First-principles data

compound & symmetry & case & functional & remark & result \\
\hline
barium silicofluoride & R$\bar{3}$m & (11$\bar{2}$0) surface plane, slab thickness = 14.4 Å & PBEsol & - & calculated E$_g$^dir 7.312 eV \\
cubic perovskite BaNbO$_3$ & - & Sb on the Nb site ($\mathrm{Sb_{Nb}}$), on 1 of 8 sublattice sites & HSE12s & doubtful: the k-mesh, or the interpolation on it, may be too coarse & mean density of states in a window of roughly ±0.4 eV centred on E$_F$ 0.243 states/eV per atom \\
Ta$_2$Nb$_6$Co & Immm & - & PET-OMat-S (machine-learned potential) & - & cell volume per atom 17 Å³/atom \\
Rh$_4$Co & R$\bar{3}$m & (11$\bar{2}$0) surface plane, slab thickness = 5.3 Å & r²SCAN & - & γ$_{surf}$ 2.5 J/m^2 \\
BiN9 & P-1 & - & r2SCAN+D3(BJ) & - & lattice parameter along the a axis 6.440 angstrom; lattice constant b 6.782 angstrom; length of lattice vector c 6.832 angstrom \\
VRu2Zn & Fm-3m & neutral Ru-on-Zn antisite, 32-atom cell, from the pure elements & r2SCAN+D3(BJ)-ATM & - & defect formation enthalpy ΔH$_f$ 1.0 eV \\
Zr4AuGaN2 & P-6m2 & - & BEEF-vdW & - & mean density of states in a window of roughly ±0.2 eV centred on E$_F$ 0.513 states/eV per atom \\
RbPt2Se3 & R-3m & - & HSE06 & - & effective mass of electrons 0.38 m0 \\